Simulation summary

reaction Rh(cod)(Cp)* → Rh(cod)* + (Cp)* on Rh(111) precovered with 10.2 H per nm², 1.57 nm² cell, cod: 1,5-cyclooctadiene; optB88-vdW//rev-vdW-DF2 (remark: the same calculation in rev-vdW-DF2 missed its lab check on clean surfaces' barriers; the saddle is mainly another motion than the bond's breaking); activation energy (Ea) relative to the adsorbed reactant state 0.68 eV